Computed values

VPt3 in Pm-3m, cubic, Ta_{Pt} defect, 1 in 24
functional: DFT-PBEsol
energy of substitution: -0.32 eV

Mn2ZnC in P63/mmc
functional: DFT-r2SCAN
density of states N(E) averaged over approximately E_F ± 0.4 eV: 0.382 states/eV per atom
spin polarization near the Fermi level: -37.12 %
largest local magnetic moment (spin contribution): 2.568 μ_B